Compound  Symmetry  Functional  Result  experimental value
Sc5SbP3Se  #8  DFT-r2SCAN  density 4.203 g/cm³; mean distance to the nearest neighbour 2.647 Å; lattice constant a 12.19 Å; lattice constant b 5.493 Å; lattice constant c 8.620 Å; β of the conventional cell 134.8 °  -
Cs4BeAsP  R3m  DFT-HSE06  density 3.625 g/cm³; mean distance to the nearest neighbour 2.948 Å; lattice constant a 6.167 Å; lattice constant c 26.97 Å; mean distance from P to its nearest neighbour 1.983 Å; mean distance from As to its nearest neighbour 2.088 Å  -
La4AgAuSi4  #8  DFT-r2SCAN  density 6.625 g/cm³; mean distance to the nearest neighbour 2.749 Å; lattice constant a 11.28 Å; lattice constant b 4.431 Å; lattice constant c 11.11 Å; β of the conventional cell 118.6 °  -
Cu3Ge  P63/mmc  DFT-r2SCAN  density 8.825 g/cm³; lattice constant c 4.176 Å; mean distance from Cu to its 12 nearest neighbours 2.595 Å  a = 4.169, c = 7.499 Å (D0_18, phase stable above 636 C)
Re2Al  I4/mmm  DFT-r2SCAN  density 15.57 g/cm³; mean distance to the nearest neighbour 2.630 Å; mean distance from Re to its 8 nearest neighbours 2.637 Å  -
CsTl2NbSe4  #121  DFT-HSE06  density 5.579 g/cm³; mean distance to the nearest neighbour 2.766 Å; lattice constant a 8.003 Å; lattice constant c 8.834 Å; mean distance from Se to its nearest neighbour 2.396 Å  -
AlIn3Ge4O14  #166  DFT-HSE06  density 6.610 g/cm³; mean distance to the nearest neighbour 1.908 Å; lattice constant a 6.805 Å; lattice constant c 16.65 Å; mean distance from In to its 2 nearest neighbours 2.167 Å; mean distance from Al to its 2 nearest neighbours 1.859 Å  -
Mn2FePtNi4  #65  DFT-r2SCAN  density 10.11 g/cm³; mean distance to the nearest neighbour 2.535 Å; lattice constant a 5.340 Å; lattice constant b 10.63 Å; lattice constant c 3.446 Å; mean distance from Mn to its 12 nearest neighbours 2.595 Å  -
Cd2SiGePAs3  P1  DFT-r2SCAN  density 5.048 g/cm³; mean distance to the nearest neighbour 2.389 Å; lattice constant a 5.876 Å; lattice constant b 5.916 Å; lattice constant c 6.876 Å; mean distance from Si to its 4 nearest neighbours 2.337 Å  -
Ta3VN3  Fmm2  DFT-r2SCAN  density 13.31 g/cm³; mean distance to the nearest neighbour 2.141 Å; mean distance from V to its 4 nearest neighbours 2.165 Å; mean distance from Ta to its 4 nearest neighbours 2.150 Å  -
Ba2Hf2ZrO8  #12  DFT-r2SCAN  density 6.619 g/cm³; mean distance to the nearest neighbour 2.148 Å; lattice constant a 12.55 Å; lattice constant b 6.533 Å; lattice constant c 5.556 Å; β of the conventional cell 110.4 °  -
Sr3HfFeRuO9  #156  DFT-r2SCAN  density 6.720 g/cm³; mean distance to the nearest neighbour 2.099 Å; lattice constant a 5.566 Å; lattice constant c 6.836 Å; mean distance from Fe to its 6 nearest neighbours 1.906 Å; mean distance from Ru to its 6 nearest neighbours 1.969 Å  -
Ag7InSn2  C2/m  DFT-r2SCAN  density 9.570 g/cm³; mean distance to the nearest neighbour 2.946 Å; lattice constant a 15.53 Å; lattice constant b 4.145 Å; lattice constant c 6.087 Å; β of the conventional cell 101.2 °  -
Zr2SbO2  #69  DFT-r2SCAN  density 7.060 g/cm³; mean distance to the nearest neighbour 2.375 Å; mean distance from Sb to its 22 nearest neighbours 3.421 Å  -
Zr6RuInSi  #174  DFT-r2SCAN  density 6.997 g/cm³; mean distance to the nearest neighbour 2.757 Å; lattice constant a 7.861 Å; lattice constant c 3.509 Å; mean distance from Si to its 9 nearest neighbours 2.856 Å; mean distance from In to its 9 nearest neighbours 3.086 Å  -
Zr2Ti2PdAu  #119  DFT-r2SCAN  density 8.638 g/cm³; mean distance to the nearest neighbour 2.857 Å; lattice constant a 4.517 Å; lattice constant c 21.91 Å; mean distance from Zr to its 13 nearest neighbours 3.054 Å; mean distance from Ti to its 13 nearest neighbours 3.049 Å  -
Na4Br3Cl  #221  DFT-PBEsol  density 3.026 g/cm³; mean distance to the nearest neighbour 2.931 Å; lattice constant a 5.862 Å; mean distance from Cl to its 6 nearest neighbours 2.931 Å; mean distance from Br to its 6 nearest neighbours 2.931 Å  -
Bi4SnSiO10  #8  DFT-HSE06  density 7.729 g/cm³; mean distance to the nearest neighbour 1.934 Å; lattice constant a 5.566 Å; lattice constant b 16.02 Å; lattice constant c 5.509 Å; β of the conventional cell 91.62 °  -
SnCd3S4  #121  DFT-HSE06  density 4.407 g/cm³; mean distance to the nearest neighbour 2.587 Å; lattice constant a 6.049 Å; lattice constant c 12.03 Å; mean distance from Cd to its 4 nearest neighbours 2.564 Å  -
MgHgZn2TeSe3  Cm  DFT-HSE06  density 5.570 g/cm³; mean distance to the nearest neighbour 2.541 Å; lattice constant a 8.397 Å; lattice constant b 8.454 Å; lattice constant c 7.360 Å; β of the conventional cell 124.7 °  -
Sc4BiTeSe2  I-4m2  DFT-r2SCAN  density 5.940 g/cm³; mean distance to the nearest neighbour 2.736 Å; lattice constant a 5.742 Å; lattice constant c 11.44 Å; mean distance from Te to its 6 nearest neighbours 2.931 Å; mean distance from Se to its 6 nearest neighbours 2.814 Å  -
Zr5Ti3O4  #8  DFT-r2SCAN  density 6.258 g/cm³; mean distance to the nearest neighbour 2.222 Å; lattice constant a 10.92 Å; lattice constant b 6.343 Å; lattice constant c 5.086 Å; β of the conventional cell 90.57 °  -
LaCoIr  #74  DFT-r2SCAN  density 12.39 g/cm³; mean distance to the nearest neighbour 2.751 Å; lattice constant a 5.211 Å; lattice constant b 5.470 Å; lattice constant c 7.336 Å; mean distance from Ir to its 6 nearest neighbours 2.667 Å  -
TiV2Nb2Cr2  #12  DFT-r2SCAN  density 7.157 g/cm³; mean distance to the nearest neighbour 2.542 Å; lattice constant a 9.721 Å; lattice constant b 3.029 Å; lattice constant c 7.064 Å; β of the conventional cell 101.3 °  -
Y4Cu3AgSe8  #156  DFT-HSE06  density 5.533 g/cm³; mean distance to the nearest neighbour 2.561 Å; lattice constant a 8.250 Å; lattice constant c 6.547 Å; mean distance from Cu to its 4 nearest neighbours 2.489 Å; mean distance from Ag to its 4 nearest neighbours 2.640 Å  -
Ni10AlIn5  #71  DFT-r2SCAN  density 9.107 g/cm³; mean distance to the nearest neighbour 2.514 Å; lattice constant a 6.772 Å; lattice constant b 7.960 Å; lattice constant c 8.037 Å; mean distance from Al to its 12 nearest neighbours 2.643 Å  -
BeHg2PbS4  #111  DFT-r2SCAN  density 6.348 g/cm³; mean distance to the nearest neighbour 2.341 Å; lattice constant a 5.981 Å; lattice constant c 5.452 Å; mean distance from Hg to its 4 nearest neighbours 2.599 Å; mean distance from Pb to its 4 nearest neighbours 2.793 Å  -
TaSn3Te5SSe2  Pm  r2SCAN+rVV10  density 6.376 g/cm³; mean distance to the nearest neighbour 2.739 Å; lattice constant a 7.097 Å; lattice constant b 3.837 Å; lattice constant c 13.06 Å; β of the conventional cell 90.67 °  -
Fe5Co3B8  Cm  DFT-PBEsol  density 7.357 g/cm³; mean distance to the nearest neighbour 1.951 Å; lattice constant a 7.841 Å; lattice constant b 5.992 Å; lattice constant c 5.212 Å; β of the conventional cell 90.22 °  -
Ba4Pd5Rh3Cd4  #8  DFT-r2SCAN  density 7.489 g/cm³; mean distance to the nearest neighbour 2.795 Å; lattice constant a 11.71 Å; lattice constant b 9.266 Å; lattice constant c 9.491 Å; β of the conventional cell 127.6 °  -
Ni4In2Sn5Bi  P-42m  DFT-r2SCAN  density 8.580 g/cm³; mean distance to the nearest neighbour 2.701 Å; lattice constant a 6.245 Å; lattice constant c 6.287 Å; mean distance from Sn to its 4 nearest neighbours 2.707 Å; mean distance from Bi to its 4 nearest neighbours 2.737 Å  -
Ni4CoAu2In3  Pm  DFT-r2SCAN  density 10.59 g/cm³; mean distance to the nearest neighbour 2.538 Å; lattice constant a 5.133 Å; lattice constant b 4.074 Å; lattice constant c 7.766 Å; β of the conventional cell 94.91 °  -